DFT results

[optB88-vdW//r2SCAN+rVV10] clean W(110), reaction HfCpCl3 → C5H4Cl3Hf* + H* (by C-H scission; HfCpCl3 = trichloro(cyclopentadienyl)hafnium) at a full inhibitor layer of bis(dimethylamino)dimethylsilane (bound by SiMe2(NMe2)2 → SiC4H12N* + C2H6N*; 1.3 per nm²), 1.48 nm² cell (remark: not checked against measurements; the inhibitors move aside, over an unknown barrier): transition-state energy referenced to the reactants at infinite separation = 0.86 eV, activation energy from the adsorbed state = 1.53 eV, increase in TS energy caused by the inhibitor, relative to the uninhibited surface, each at its best site = 3.06 eV, final-state energy with products adsorbed, relative to reactants at infinite separation = 0.09 eV